First-principles data

Q: What does PBE0-D3(BJ) give for gaseous Ge(vinyl)4?
A: The R(Ge-C), central atom-ligand is 1.938 Å, the intrinsic atomic orbital charge on the central Ge is 0.96 e and the q(Ge) of the central atom from Bader analysis is 1.65 e.

Task: estimate the ωB97M-V/C-PCM//B3LYP-D4 result for HF-mediated Si–N bond breaking with H3O⁺ participation in the Si(NHSiH3)(NH2)2-NH2 cluster model of SiN_x in aqueous media (3 further explicit waters, etchant at 1 mol/L, its parts already together, associative path) (remark: this method missed its lab check).
Answer: ΔG(TS4) vs. separated reactants (Si-F formation, 25 °C) -72.6 kJ mol⁻¹, ΔG_IM4 relative to the sum of the isolated reactants (adduct, T = 25 °C) -171.3 kJ mol⁻¹, relative free energy ΔG of the Si–N bond-breaking transition state TS5 at 25 °C (separated reactants taken as zero) -139.5 kJ mol⁻¹ and ΔG of the product complex vs. separated reactants (25 °C) -166.5 kJ mol⁻¹

Q: What does r2SCAN with HSE06 band edges give for Ag on Cu's site in Cu2O (Pn-3m) (in the growth that favours it most, with chemical potentials relative to the elements of 0 eV for Ag and 0 eV for Cu) (remark: not converged with the cell's size; not checked against measurements)?
A: The defect formation energy at the valence band maximum (q = 0) is 0.49 eV and the E_form (E_F at midgap) is 0.49 eV.

Task: estimate the HSE06 result for N incorporated on the O sublattice adjacent to an O monovacancy (NO–VO) in monoclinic Ga2O3 (charge 0, spin 1/2, on the O site with 3 Ga at a mean 1.91 Å and the O site with 4 Ga at a mean 2.01 Å, about Cs symmetry, nucleus: O with 3 Ga at 1.83 to 1.94 Å, 4.3 Å from the atom with the most spin) (remark: this charge is never the stable one).
Answer: ¹⁷O isotropic hyperfine coupling constant -8.78 MHz, ¹⁷O anisotropic hfi parameter (A∥ − a)/2 -0.48 MHz, nuclear quadrupole coupling constant of ¹⁷O 5.26 MHz, quadrupolar asymmetry parameter η_Q 0.40, atomic spin population (Voronoi partitioning) 0.004 electrons and net s-electron spin within the atom's projector augmented-wave sphere 0.001 electrons